formula; case; functional; remark; result
gaseous MoHF; name: fluorohydridomolybdenum; B2GP-PLYP-D3(BJ)//ωB97X-D3(BJ); not checked against measurements; "ionization energy without geometry relaxation 8.60 eV; ionization energy (adiabatic) 8.52 eV; adiabatic electron affinity (AEA) 1.22 eV; anion vertical detachment energy 2.10 eV"
gaseous PtO3; name: platinum trioxide; PBE0-D3(BJ)//ωB97X-D3(BJ); "not checked against measurements; the double hybrid and the other functionals disagree"; ionization energy without geometry relaxation 11.01 eV
gaseous Sc(OH)2; name: dihydroxoscandium; ωB97M-V//ωB97X-D3(BJ); not checked against measurements; "ionization energy without geometry relaxation 6.07 eV; ionization energy (adiabatic) 5.96 eV; vertical electron affinity EA_v 0.57 eV; adiabatic electron affinity (AEA) 0.64 eV; anion vertical detachment energy 0.61 eV"
gaseous MoCl4(PMe3); name: tetrachloro(trimethylphosphine)molybdenum; r²SCAN-D4//ωB97X-D3(BJ); not checked against measurements; "ionization energy without geometry relaxation 7.83 eV; ionization energy (adiabatic) 7.77 eV; vertical electron affinity EA_v 1.61 eV; adiabatic electron affinity (AEA) 2.49 eV; anion vertical detachment energy 2.91 eV"
gaseous SnMeI3; name: triiodo(methyl)tin; CCSD(T)//ωB97X-D3(BJ); not checked against measurements; "ionization energy without geometry relaxation 9.38 eV; ionization energy (adiabatic) 8.98 eV; adiabatic electron affinity (AEA) 2.14 eV"
gaseous ZrF(OH)2; name: fluorodihydroxozirconium; B2GP-PLYP-D3(BJ)//ωB97X-D3(BJ); not checked against measurements; "ionization energy without geometry relaxation 7.03 eV; ionization energy (adiabatic) 6.83 eV; vertical electron affinity EA_v 0.42 eV; adiabatic electron affinity (AEA) 0.50 eV; anion vertical detachment energy 0.81 eV"
gaseous Cu(OEt); name: ethoxocopper; ωB97M-V//ωB97X-D3(BJ); not checked against measurements; "ionization energy without geometry relaxation 8.34 eV; ionization energy (adiabatic) 8.13 eV; vertical electron affinity EA_v 0.89 eV; adiabatic electron affinity (AEA) 1.00 eV; anion vertical detachment energy 1.10 eV"
gaseous SnMe2(OMe)2; name: dimethoxodimethyltin; PBE0-D3(BJ)//ωB97X-D3(BJ); not checked against measurements; "ionization energy without geometry relaxation 9.10 eV; ionization energy (adiabatic) 8.54 eV; adiabatic electron affinity (AEA) 0.21 eV; anion vertical detachment energy 1.88 eV"
gaseous HfCl2I; name: dichloroiodohafnium; CCSD(T)//ωB97X-D3(BJ); not checked against measurements; "ionization energy without geometry relaxation 7.75 eV; ionization energy (adiabatic) 7.61 eV; adiabatic electron affinity (AEA) 1.48 eV"
gaseous AlMe3(PMe3); name: trimethyl(trimethylphosphine)aluminium; ωB97M-V//ωB97X-D3(BJ); not checked against measurements; "ionization energy without geometry relaxation 8.77 eV; ionization energy (adiabatic) 7.73 eV"
gaseous Mo(tBu)Cl5; name: (tert-butyl)pentachloromolybdenum; r²SCAN-D4//ωB97X-D3(BJ); "not checked against measurements; the neutral has a lower form"; "ionization energy without geometry relaxation 8.83 eV; first adiabatic ionization energy (cation relaxes to a rearranged structure) 6.40 eV; vertical electron affinity EA_v 3.43 eV"
gaseous Zr(OMe)3; name: trimethoxozirconium; r²SCAN-D4//ωB97X-D3(BJ); not checked against measurements; "ionization energy without geometry relaxation 6.08 eV; ionization energy (adiabatic) 5.87 eV; vertical electron affinity EA_v 0.10 eV; adiabatic electron affinity (AEA) 0.17 eV; anion vertical detachment energy 0.16 eV"
gaseous MoCl4; name: molybdenum tetrachloride; r²SCAN-D4//ωB97X-D3(BJ); not checked against measurements; "ionization energy without geometry relaxation 8.70 eV; ionization energy (adiabatic) 8.61 eV; vertical electron affinity EA_v 1.71 eV; adiabatic electron affinity (AEA) 2.51 eV; anion vertical detachment energy 3.07 eV"
gaseous CHF2CHF; name: 1,2,2-trifluoroethyl radical; CCSD(T)//ωB97X-D3(BJ); not checked against measurements; "ionization energy without geometry relaxation 9.91 eV; vertical electron affinity EA_v 0.37 eV; adiabatic electron affinity EA_ad (anion fragments into a weakly bound complex) 1.92 eV; VDE (fragmented anion, loosely held together) 4.60 eV"
gaseous Al(Me-amd); name: (N,N'-dimethylacetamidinato)aluminium; ωB97M-V//ωB97X-D3(BJ); not checked against measurements; "ionization energy without geometry relaxation 6.92 eV; ionization energy (adiabatic) 6.62 eV"
gaseous ZnEt(vinyl); name: ethyl(vinyl)zinc; ωB97M-V//ωB97X-D3(BJ); not checked against measurements; "ionization energy without geometry relaxation 9.11 eV; ionization energy (adiabatic) 8.53 eV"
gaseous CuI2; name: copper diiodide; B2GP-PLYP-D3(BJ)//ωB97X-D3(BJ); "the double hybrid and the other functionals disagree; includes a large, rough spin-orbit shift"; ionization energy without geometry relaxation 7.84 eV
gaseous TiF4(NH3); name: amminetetrafluorotitanium; r²SCAN-D4//ωB97X-D3(BJ); not checked against measurements; "ionization energy without geometry relaxation 11.99 eV; adiabatic IE to a weakly bound cationic complex of fragments 10.17 eV; vertical electron affinity EA_v 0.30 eV; adiabatic electron affinity (AEA) 0.61 eV; anion vertical detachment energy 1.40 eV"
gaseous Ta(O)Me; name: methyloxotantalum; PBE0-D3(BJ)//ωB97X-D3(BJ); not checked against measurements; "ionization energy without geometry relaxation 7.39 eV; ionization energy (adiabatic) 7.27 eV; vertical electron affinity EA_v 1.09 eV; adiabatic electron affinity (AEA) 1.17 eV"
gaseous CuCl2; name: copper dichloride; ωB97M-V//ωB97X-D3(BJ); -; ionization energy without geometry relaxation 11.14 eV
gaseous SiCl3(NHtBu); name: (tert-butylamino)trichlorosilane; PBE0-D3(BJ)//ωB97X-D3(BJ); not checked against measurements; "ionization energy without geometry relaxation 9.23 eV; ionization energy (adiabatic) 8.69 eV; adiabatic electron affinity (AEA) 0.32 eV; anion vertical detachment energy 2.46 eV"
gaseous B(OH); name: hydroxoboron; PBE0-D3(BJ)//ωB97X-D3(BJ); not checked against measurements; "ionization energy without geometry relaxation 9.73 eV; ionization energy (adiabatic) 9.49 eV"
gaseous ScCl3(AsH3); name: (arsine)trichloroscandium; ωB97M-V//ωB97X-D3(BJ); not checked against measurements; "ionization energy without geometry relaxation 11.10 eV; ionization energy (adiabatic) 9.90 eV; vertical electron affinity EA_v 0.49 eV; adiabatic electron affinity (AEA) 1.23 eV; anion vertical detachment energy 1.75 eV"
gaseous CCl2BrI; name: bromodichloroiodomethane; B2GP-PLYP-D3(BJ)//ωB97X-D3(BJ); -; ionization energy without geometry relaxation 9.68 eV
gaseous TeHCl; name: chlorohydridotellurium; B2GP-PLYP-D3(BJ)//ωB97X-D3(BJ); not checked against measurements; "ionization energy without geometry relaxation 8.89 eV; ionization energy (adiabatic) 8.86 eV; vertical electron affinity EA_v 0.60 eV; anion vertical detachment energy 2.64 eV"
gaseous IrMeCl; name: chloro(methyl)iridium; r²SCAN-D4//ωB97X-D3(BJ); "not checked against measurements; a ground state's spin is unsure; not a one-electron transition, so may not be a spectrum's first strong band"; ionization energy without geometry relaxation 8.59 eV
gaseous Ni(C2H4)(CO)2; name: dicarbonyl(ethylene)nickel; B2GP-PLYP-D3(BJ)//ωB97X-D3(BJ); "not checked against measurements; the double hybrid and the other functionals disagree"; "ionization energy without geometry relaxation 9.49 eV; ionization energy (adiabatic) 9.17 eV"
gaseous Zr(MeCp)2Me(OMe); name: methoxo(methyl)bis(methylcyclopentadienyl)zirconium; r²SCAN-D4//ωB97X-D3(BJ); not checked against measurements; "ionization energy without geometry relaxation 7.36 eV; ionization energy (adiabatic) 7.19 eV"
gaseous PCl2(NHMe); name: dichloro(methylamino)phosphine; PBE0-D3(BJ)//ωB97X-D3(BJ); not checked against measurements; "ionization energy without geometry relaxation 9.69 eV; ionization energy (adiabatic) 8.65 eV; adiabatic electron affinity EA_ad (anion fragments into a weakly bound complex) 1.05 eV; VDE (fragmented anion, loosely held together) 3.57 eV"
gaseous ZrCl2(NMe2); name: dichloro(dimethylamido)zirconium; ωB97M-V//ωB97X-D3(BJ); not checked against measurements; "ionization energy without geometry relaxation 6.93 eV; ionization energy (adiabatic) 6.82 eV; vertical electron affinity EA_v 0.71 eV; adiabatic electron affinity (AEA) 0.83 eV; anion vertical detachment energy 0.86 eV"
gaseous ZrBr3; name: zirconium tribromide; B2GP-PLYP-D3(BJ)//ωB97X-D3(BJ); -; ionization energy without geometry relaxation 7.77 eV
gaseous Ir(OH)2; name: dihydroxoiridium; CCSD(T)//ωB97X-D3(BJ); "not checked against measurements; a ground state's spin is unsure"; "ionization energy without geometry relaxation 9.07 eV; ionization energy (adiabatic) 8.46 eV; vertical electron affinity EA_v 1.61 eV; adiabatic electron affinity (AEA) 2.00 eV"